Calculated properties

When the gas-phase dissociative electron attachment e⁻ + Ga(NEtMe)2 → Ga(NEtMe) + NEtMe⁻ is calculated with r2SCAN-D4//ωB97X-D3(BJ) (remark: not checked against measurements), the thermochemical reaction threshold ΔE(0 K) is 0.51 eV.

We ran r2SCAN with semicore states on a Zn atom (bonded to 4 O at 1.91 to 1.98 Å) (the higher in coupling of 2 such) in amorphous In-Zn oxide (In:Zn = 1:5) (defect-free, quenched sample 2) (remark: such values missed their lab check; a learned potential made the glass) and found that its ⁶⁷Zn quadrupolar coupling constant C_Q is 26.2 MHz.

We ran RPBE//r2SCAN+rVV10 on the ligand transfer F* + BCl3 → Cl* + BFCl2, which hands Cl to a top Hf atom (originally bonded to 5 F and 3 O; already with 2 Cl in place of as many F; already 2.8 Å from its original site) on F-terminated m-HfO2(-111) (18.3 F nm⁻²) (cell area 1.31 nm²) (remark: not checked against measurements; other bonds change too; the starting surface has a lower form; the surface is metastable, as it has a lower form) and found that its energy change of reaction, separated reactants to products after desorption is 0.41 eV, its ΔE from separated reactants to adsorbed products, prior to desorption is 0.43 eV and its desorption energy of the gaseous reaction product is -0.02 eV.

When an O atom (bonded to 4 In at 2.11 to 2.21 Å) in amorphous indium gallium zinc oxide with an atomic ratio of In:Ga:Zn = 4:1:1 (defect-free quenched configuration #1) is calculated with HSE06 on r2SCAN geometries (remark: such values missed their lab check; a learned potential made the glass), the ¹⁷O quadrupolar coupling constant C_Q is -1.61 MHz.

We ran r2SCAN ΔSCF on the F_i–S_O complex in low quartz (silica) (charge +1, atom: S with 1 F at 1.63 Å and 2 Si at 2.22 to 2.23 Å, part of the defect) (remark: such values missed their lab check, which had only other elements; less sure, as charge may have moved towards the hole) and found that its S 2p core-level binding energy shift relative to substitutional S on the O site in charge state 0 is 4.60 eV and its S 2p XPS shift due to final-state effects (referenced to sulfur substituting for oxygen in the 0 charge state) is -0.15 eV.

When the point defect V_Ti in rutile titanium dioxide (P42/mnm, tetragonal) (charge -3, spin 1/2, about C1 symmetry, nucleus: O with 3 Ti at 1.89 to 2.06 Å, 2.83 Å from the atom with the most spin) is calculated with r2SCAN on HSE06 geometries (remark: this charge is never the stable one; in a test radical the isotropic part was over 25% off the all-electron value), the ¹⁷O A_iso is -5.05 MHz and the anisotropic ¹⁷O hyperfine coupling constant b (A∥ = a + 2b) is -4.66 MHz.

We ran DFT-r2SCAN on the asymmetric 60° grain boundary (-9 3 4)/(-5 -1 20) in C11b WSi2 and found that its largest-hole radius (distance to nearest atomic nucleus) is 2.18 angstrom.

When the gas-phase reaction Mg(SiH3)2 → Mg(SiH3) + SiH3 is calculated with r2SCAN-D4//PBE0-D3(BJ) (remark: not checked against measurements), the bond dissociation enthalpy at 298 K is 224.7 kJ/mol.

When bis(cyclopentadienyl)cobalt adsorbed on a full inhibitor layer of acetylacetone (enol) (bound by Hacac → C5H7O2* + ½ H2; 2.7 per nm²) on clean (111) surface of copper (supercell area of 1.48 nm²) is calculated with transition-state theory on r2SCAN+rVV10 (remark: not checked against measurements; the inhibitors move aside, over an unknown barrier; with estimated vibrations), the kB T² d ln k_des/dT for molecular desorption at 250 °C is 0.61 eV, the log10 of the attempt frequency for molecular desorption in s⁻¹ at 250 °C is 16.5, the decadic logarithm of the molecular desorption rate constant in s⁻¹ at 150 °C is 9.2, the decadic logarithm of the molecular desorption rate constant in s⁻¹ at 250 °C is 10.6 and the decadic logarithm of the molecular desorption rate constant in s⁻¹ at 350 °C is 11.5.

When the aqueous cleavage of the Si-H bond of Si(SiH3)(PH2)(OH)-H (a cluster model of silicon with phosphorus) by HF (explicit solvation by 3 further H2O, 1 mol dm⁻³ etchant, by an associative mechanism) is calculated with ωB97M-V/SMD//B3LYP-D4 (remark: this method missed its lab check; the change with temperature is unreliable), the maximum Gibbs energy rise from the reactants or any minimum to a later transition state at 80 °C is 76.5 kJ/mol and the log10 of the pseudo-first-order Eyring rate constant per bond in s⁻¹ at 80 °C and 1 mol/L etchant is 1.6.

We ran unimolecular rate theory on PBE0-D3(BJ) on gaseous WI3 (p = 10 Pa, p(N2) = 100 Pa) (remark: the same calculation in ωB97M-V missed its lab check on main-group rates) and found that its log10 of the upper limit to the total single-step unimolecular decomposition rate in s⁻¹ at 100 °C is -26.8, its log10 of the upper limit to the total single-step unimolecular decomposition rate in s⁻¹ at 200 °C is -18.6, its log10 of the upper limit to the total single-step unimolecular decomposition rate in s⁻¹ at 300 °C is -13.3 and its log10 of the upper limit to the total single-step unimolecular decomposition rate in s⁻¹ at 400 °C is -9.7.

We ran DFT-r2SCAN on an O atom (bonded to 1 Ga and 3 Zn; 3.77 Å from the defect) at interstitial H (charge -1; as a hydroxyl; nearest metals In at 2.6 Å, In at 2.7 Å, In at 2.8 Å, In at 2.8 Å and Zn at 3.1 Å) in amorphous indium gallium zinc oxide with an atomic ratio of In:Ga:Zn = 4:2:3 (remark: such values missed their lab check; a learned potential made the glass; it may ionize in a larger cell; metals trap two of the electrons, and in HSE06 such forms are almost never as stable as charge +1; includes a lasting rearrangement of the glass) and found that its ¹⁷O quadrupolar coupling constant C_Q is 2.90 MHz and its EFG asymmetry parameter η is 0.05.

When interstitial H in amorphous In-Ga oxide (In:Ga = 1:5) (180-atom sample no. 1, Fermi level at the conduction band minimum, against ½H2) is calculated with DD-PBE0 (remark: a learned potential made the glass; not checked against measurements; includes a lasting rearrangement of the glass), the formation energy of a hydroxyl with two nearby trapped electrons at the most stable site in charge state -1 is 0.03 eV.

We ran scalar-relativistic Hartree-Fock on an isolated neutral Na–Cs atom pair (lowest electronic state found, relative to the separated-atom limit) (remark: not checked against measurements) and found that its interaction energy ΔE_int at 0.2 Å is 10585.7 eV, its interaction energy ΔE_int at 0.25 Å is 6534.3 eV, its interaction energy ΔE_int at 0.3 Å is 4354.0 eV, its interaction energy ΔE_int at 0.4 Å is 2152.7 eV, its interaction energy ΔE_int at 0.45 Å is 1559.9 eV and its interaction energy ΔE_int at 0.5 Å is 1161.6 eV.

When Ta(110) with Pt in a quarter of its top layer is calculated with r2SCAN+rVV10 (remark: the added element's arrangement is assumed), the electron work function is 4.59 eV.

When InAs (F-43m) with a substitutional thallium concentration of 1.1×10²¹ cm⁻³ (6.25% of the indium sublattice) (periodically repeated neutral impurity, at the pure host's r2SCAN+rVV10 lattice constants, SOC not included) is calculated with TASK on r2SCAN geometries (remark: the same calculation in HSE06 missed its lab check), the theoretical doping-induced change in the separation of the host-like conduction and valence band edges is -0.138 eV.

We ran transition-state theory on rev-vdW-DF2//r2SCAN+rVV10 on the reaction [CH3S]* + MoO2Cl2 → Cl* + [CH3S]MoO2Cl at a full inhibitor layer of methanethiol (bound by MeSH + OH* → CH3S* + H2O; 4.5 per nm²) on amorphous Al2O3 with 7.2 OH/nm² (A = 1.11 nm², P = 10 Pa) (remark: not checked against measurements; an unconfirmed saddle; one patch of a glass that a learned potential made; the slab has a lower form; with estimated vibrations) and found that its Arrhenius activation energy referenced to the adsorbed state at 400 °C is 0.78 eV, its log10(k/s⁻¹) from the adsorbed state at 400 °C is 7.4, its log10 of the backward rate constant (s⁻¹) at 400 °C is 7.8 and its log10 of the probability of reaction per gas-surface collision at 400 °C is -3.6.

We ran ωB97M-V/SMD//B3LYP-D4 on the aqueous cleavage of the Ge-O bond of GeH(GeH3)2-OH (a cluster model of germanium) by HF2⁻ (explicit solvation by 3 further H2O, 1 mol dm⁻³ etchant, by an associative mechanism) (remark: this method missed its lab check; no saddle was found, so a constrained structure stands in for it) and found that its ΔG(TS3, Ge–O cleavage) vs. separated reactants at 25 °C is 24.7 kJ/mol.

When the adsorbate reaction HCl* + O* ⟶ OH* + Cl* on the (0001) surface of ruthenium is calculated with harmonic transition-state theory on rev-vdW-DF2 (remark: this method missed its lab check on barriers), the log10(k_rev/s⁻¹) at 300 °C, per site at unit coverages is 3.4.

We ran RPBE on silicon at the coincidence-lattice interface of iridium (111) with the tantalum-terminated (0001) face of WC-type TaN (1 solute per 1.02 nm², 16:13 surface unit cell match, twist angle 13.9°, TaN strain 2.7% and 2.7%) (remark: the same calculation in r2SCAN missed its lab check; an idealized interface, with no sites tried inside the TaN; the conductor would break within itself first) and found that its Δ(2γ_int) per solute atom in the Rice-Wang model, solute on the TaN fracture surface (negative = embrittling) is -0.33 eV.

We ran r2SCAN+rVV10 on the reaction [C5H7O2]* + Ru(chd)(CO)3 → [C5H7O2]Ru(chd)(CO)2* + CO (Ru(chd)(CO)3 = tricarbonyl(1,3-cyclohexadiene)ruthenium) at a full inhibitor layer of acetylacetone (enol) (bound by Hacac → C5H7O2* + ½ H2; 3.4 per nm²) on clean TiN (100) facet (supercell area of 1.78 nm²) (remark: not checked against measurements; a structure isn't fully relaxed; from a constrained structure, not a true saddle; its electronic state is in doubt) and found that its reaction barrier from the adsorbed state is 5.63 eV.

When the surface reaction CH3CCH2_ads → CH3CCH_ads + H_ads on single-crystal Mo(110) is calculated with harmonic transition-state theory on RPBE//rev-vdW-DF2 (remark: no saddle, as the path falls straight to the products), the log10(k_rev/s⁻¹) at 300 °C, per site at unit coverages is 1.9.

When a freestanding 0.68-nm-thick (110)-oriented thin film of molybdenum disilicide (MoSi2) (I4/mmm, tetragonal) (thickness: 3 atomic layers, top-side adsorbate: ordered H at 5.6 atoms/nm², temperature: 300 K, transport direction: [1-1-1]) is calculated with RPBE on rescaled r2SCAN geometries (remark: not checked against measurements), the width-normalized ballistic conductance is 3.48 G₀/nm, the G_ballistic/A is 0.394 ×10¹⁵ S/m², the ballistic conductance per unit area relative to bulk is 2.71, the conductivity normalised by its bulk value at the same constant τ is 1.68 and the G_bal/G_bal,clean along the same crystal direction is 0.650.

We ran B2GP-PLYP-D3(BJ)//ωB97X-D3(BJ) on dissociative electron attachment to gas-phase SeO(OH)2 producing SeO(OH)⁻ and OH (remark: not checked against measurements) and found that its thermochemical reaction threshold ΔE(0 K) is 1.39 eV.